| formula | space group | functional | result |
|---|---|---|---|
| La3TiO6 | Cmc21 | r2SCAN+U shifted to the HSE06 gap | static refractive index n(0) 2.06; optical permittivity ε$_{opt}$ 4.23; index of refraction n for 589 nm light 2.09; optical anisotropy Δn in the long-wavelength limit 0.058; optical birefringence at 589 nm 0.116; direct absorption edge (α = 1 μm⁻¹) 1.89 eV |
| MgP$_4$ | P2$_1$/c | r2SCAN shifted to the HSE06 gap | static refractive index n(0) 3.00; optical permittivity ε$_{opt}$ 9.01; index of refraction n for 589 nm light 3.37; optical anisotropy Δn in the long-wavelength limit 0.216; optical birefringence at 589 nm 0.375; direct absorption edge (α = 1 μm⁻¹) 1.87 eV |
| AgFO$_4$ | C2/m | r2SCAN+rVV10 shifted to the HSE06 gap | static refractive index n(0) 1.89; optical permittivity ε$_{opt}$ 3.57; index of refraction n for 589 nm light 2.11; optical anisotropy Δn in the long-wavelength limit 0.293; optical birefringence at 589 nm 0.382; direct absorption edge (α = 1 μm⁻¹) 2.49 eV |
| CuMg2Cl6 | C2/m | r2SCAN+rVV10 shifted to the HSE06 gap | static refractive index n(0) 1.81; optical permittivity ε$_{opt}$ 3.26; index of refraction n for 589 nm light 1.92; optical anisotropy Δn in the long-wavelength limit 0.038; optical birefringence at 589 nm 0.100; direct absorption edge (α = 1 μm⁻¹) 2.33 eV |
| Na2Se2O7 | P-1 | r2SCAN shifted to the HSE06 gap | static refractive index n(0) 1.67; optical permittivity ε$_{opt}$ 2.79; index of refraction n for 589 nm light 1.69; optical anisotropy Δn in the long-wavelength limit 0.022; optical birefringence at 589 nm 0.021; Abbe value 45 |
| GaO$_5$PbPu | C2/c | r2SCAN shifted to the HSE06 gap | static refractive index n(0) 2.20; optical permittivity ε$_{opt}$ 4.82; index of refraction n for 589 nm light 2.33; optical anisotropy Δn in the long-wavelength limit 0.049; optical birefringence at 589 nm 0.100; direct absorption edge (α = 1 μm⁻¹) 2.33 eV |
| C$_4$H$_8$N$_2$O$_5$ | Pnma | r2SCAN+rVV10 shifted to the HSE06 gap | static refractive index n(0) 1.63; optical permittivity ε$_{opt}$ 2.64; index of refraction n for 589 nm light 1.65; optical anisotropy Δn in the long-wavelength limit 0.276; optical birefringence at 589 nm 0.295; Abbe value 44 |
| Gd$_2$O$_{12}$W$_3$ | C2/c | r2SCAN shifted to the HSE06 gap | static refractive index n(0) 2.03; optical permittivity ε$_{opt}$ 4.12; index of refraction n for 589 nm light 2.07; optical anisotropy Δn in the long-wavelength limit 0.063; optical birefringence at 589 nm 0.069; Abbe value 34 |
| ErPrRb$_2$Te$_4$ | P2/m | r2SCAN+rVV10 shifted to the HSE06 gap | static refractive index n(0) 2.48; optical permittivity ε$_{opt}$ 6.17; index of refraction n for 589 nm light 2.81; optical anisotropy Δn in the long-wavelength limit 0.169; optical birefringence at 589 nm 0.320; direct absorption edge (α = 1 μm⁻¹) 2.58 eV |
| Cl$_4$Cs$_2$F$_2$Rh | C2/m | r2SCAN+rVV10 shifted to the HSE06 gap | static refractive index n(0) 1.85; optical permittivity ε$_{opt}$ 3.42; index of refraction n for 589 nm light 1.76; optical anisotropy Δn in the long-wavelength limit 0.148; optical birefringence at 589 nm 0.377; direct absorption edge (α = 1 μm⁻¹) 1.79 eV |
| F$_6$LiSrTl | P312 | r2SCAN shifted to the HSE06 gap | static refractive index n(0) 1.50; optical permittivity ε$_{opt}$ 2.24; index of refraction n for 589 nm light 1.51; optical anisotropy Δn in the long-wavelength limit 0.019; optical birefringence at 589 nm 0.020; Abbe value 56 |
| BaSe$_4$SrTi | P2$_1$/m | r2SCAN+rVV10 shifted to the HSE06 gap | static refractive index n(0) 2.43; optical permittivity ε$_{opt}$ 5.92; index of refraction n for 589 nm light 2.67; optical anisotropy Δn in the long-wavelength limit 0.028; optical birefringence at 589 nm 0.072; direct absorption edge (α = 1 μm⁻¹) 2.71 eV |
| AgNbS$_4$ | P1 | r2SCAN shifted to the HSE06 gap | static refractive index n(0) 2.75; optical permittivity ε$_{opt}$ 7.55; index of refraction n for 589 nm light 3.47; optical anisotropy Δn in the long-wavelength limit 0.385; optical birefringence at 589 nm 1.246; direct absorption edge (α = 1 μm⁻¹) 2.00 eV |
| Br$_6$MgTlV | C2 | r2SCAN+U+rVV10 shifted to the HSE06 gap | static refractive index n(0) 2.00; optical permittivity ε$_{opt}$ 3.99; index of refraction n for 589 nm light 2.15; optical anisotropy Δn in the long-wavelength limit 0.052; optical birefringence at 589 nm 0.146; direct absorption edge (α = 1 μm⁻¹) 2.20 eV |
| SSn$_2$Te | Pmc2$_1$ | r2SCAN+rVV10 shifted to the HSE06 gap | static refractive index n(0) 4.12; optical permittivity ε$_{opt}$ 17.0; index of refraction n for 589 nm light 5.35; optical anisotropy Δn in the long-wavelength limit 0.171; optical birefringence at 589 nm 1.625; direct absorption edge (α = 1 μm⁻¹) 1.36 eV |
| Mn$_2$O$_8$PaRb$_3$ | C2 | r2SCAN+U shifted to the HSE06 gap | static refractive index n(0) 1.97; optical permittivity ε$_{opt}$ 3.88; index of refraction n for 589 nm light 2.12; optical anisotropy Δn in the long-wavelength limit 0.119; optical birefringence at 589 nm 0.118; direct absorption edge (α = 1 μm⁻¹) 2.38 eV |
| H$_6$K$_2$LiRh | P$\bar{3}$m1 | r2SCAN shifted to the HSE06 gap | static refractive index n(0) 1.76; optical permittivity ε$_{opt}$ 3.11; index of refraction n for 589 nm light 1.81; optical anisotropy Δn in the long-wavelength limit 0.065; optical birefringence at 589 nm 0.077; Abbe value 23 |
| Sr2Bi2O5 | Ima2 | r2SCAN shifted to the HSE06 gap + SOC | static refractive index n(0) 2.24; optical permittivity ε$_{opt}$ 5.03; index of refraction n for 589 nm light 2.43; optical anisotropy Δn in the long-wavelength limit 0.065; optical birefringence at 589 nm 0.124; direct absorption edge (α = 1 μm⁻¹) 2.27 eV |
| C18H18CuN8O16 | P-1 | r2SCAN+rVV10 shifted to the HSE06 gap | static refractive index n(0) 1.85; optical permittivity ε$_{opt}$ 3.41; index of refraction n for 589 nm light 1.95; optical anisotropy Δn in the long-wavelength limit 0.487; optical birefringence at 589 nm 0.614; Abbe value 9.4 |
| CaGa$_4$O$_7$ | C2/c | r2SCAN shifted to the HSE06 gap | static refractive index n(0) 1.72; optical permittivity ε$_{opt}$ 2.97; index of refraction n for 589 nm light 1.75; optical anisotropy Δn in the long-wavelength limit 0.031; optical birefringence at 589 nm 0.032; Abbe value 42 |
| C$_{16}$H$_4$N$_4$Cl$_4$ | P$\bar{1}$ | r2SCAN+rVV10 shifted to the HSE06 gap | static refractive index n(0) 2.25; optical permittivity ε$_{opt}$ 5.08; index of refraction n for 589 nm light 2.99; optical anisotropy Δn in the long-wavelength limit 1.393; optical birefringence at 589 nm 2.805; direct absorption edge (α = 1 μm⁻¹) 2.28 eV |
| La$_2$Na$_3$S$_6$Ti | C2/m | r2SCAN shifted to the HSE06 gap | static refractive index n(0) 2.19; optical permittivity ε$_{opt}$ 4.80; index of refraction n for 589 nm light 2.29; optical anisotropy Δn in the long-wavelength limit 0.159; optical birefringence at 589 nm 0.197; direct absorption edge (α = 1 μm⁻¹) 3.16 eV |
| Cl$_8$K$_6$Ni | Fm$\bar{3}$m | r2SCAN+U+rVV10 shifted to the HSE06 gap | static refractive index n(0) 1.55; optical permittivity ε$_{opt}$ 2.41; index of refraction n for 589 nm light 1.57; Abbe value 46; direct absorption edge (α = 1 μm⁻¹) 5.20 eV; calculated absorption edge offset above E$_g$ 0.51 eV |
| CuScTe$_5$Y$_2$ | Cmc2$_1$ | r2SCAN+rVV10 shifted to the HSE06 gap | static refractive index n(0) 3.57; optical permittivity ε$_{opt}$ 12.8; index of refraction n for 589 nm light 4.02; optical anisotropy Δn in the long-wavelength limit 0.038; optical birefringence at 589 nm 0.462; direct absorption edge (α = 1 μm⁻¹) 1.04 eV |
| γ-O$_3$U | I4$_1$/amd | r2SCAN shifted to the HSE06 gap | static refractive index n(0) 2.09; optical permittivity ε$_{opt}$ 4.36; index of refraction n for 589 nm light 2.15; optical anisotropy Δn in the long-wavelength limit 0.000; optical birefringence at 589 nm 0.004; Abbe value 22 |
| As$_4$S$_{15}$Sr$_9$ | R3m | r2SCAN+rVV10 shifted to the HSE06 gap | static refractive index n(0) 2.31; optical permittivity ε$_{opt}$ 5.33; index of refraction n for 589 nm light 2.45; optical anisotropy Δn in the long-wavelength limit 0.058; optical birefringence at 589 nm 0.040; Abbe value 10 |
| BaISbSr | R3m | r2SCAN+rVV10 shifted to the HSE06 gap | static refractive index n(0) 2.46; optical permittivity ε$_{opt}$ 6.06; index of refraction n for 589 nm light 2.98; optical anisotropy Δn in the long-wavelength limit 0.021; optical birefringence at 589 nm 0.195; direct absorption edge (α = 1 μm⁻¹) 1.93 eV |
| Br$_3$Fr$_2$Rb | P$\bar{3}$m1 | r2SCAN+rVV10 shifted to the HSE06 gap | static refractive index n(0) 1.64; optical permittivity ε$_{opt}$ 2.69; index of refraction n for 589 nm light 1.67; optical anisotropy Δn in the long-wavelength limit 0.003; optical birefringence at 589 nm 0.004; Abbe value 37 |
| C10H17NO5S | C2 | r2SCAN+rVV10 shifted to the HSE06 gap | static refractive index n(0) 1.66; optical permittivity ε$_{opt}$ 2.75; index of refraction n for 589 nm light 1.68; optical anisotropy Δn in the long-wavelength limit 0.127; optical birefringence at 589 nm 0.143; Abbe value 36 |
| Ag2P3 | C2/m | r2SCAN shifted to the HSE06 gap | static refractive index n(0) 3.42; optical permittivity ε$_{opt}$ 11.7; index of refraction n for 589 nm light 4.24; optical anisotropy Δn in the long-wavelength limit 0.330; optical birefringence at 589 nm 0.594; direct absorption edge (α = 1 μm⁻¹) 1.61 eV |
| C11H11N3O4 | P-1 | r2SCAN+rVV10 shifted to the HSE06 gap | static refractive index n(0) 1.82; optical permittivity ε$_{opt}$ 3.31; index of refraction n for 589 nm light 1.88; optical anisotropy Δn in the long-wavelength limit 0.395; optical birefringence at 589 nm 0.420; Abbe value 15 |
| Cl$_6$MnTl$_2$ | Fm$\bar{3}$m | r2SCAN+U+rVV10 shifted to the HSE06 gap | static refractive index n(0) 2.25; optical permittivity ε$_{opt}$ 5.05; index of refraction n for 589 nm light 2.57; direct absorption edge (α = 1 μm⁻¹) 2.12 eV; calculated absorption edge offset above E$_g$ 0.58 eV; direct absorption edge (α = 10 μm⁻¹) 2.52 eV |